Computed values

According to DFT (r2SCAN), Na2LaPuS4 [P2/m] has a nearest neighbours (Pu–S) of 2.82 Å, a nearest neighbours (La–S) of 2.88 Å and a nearest neighbours (Na–S) of 2.94 Å.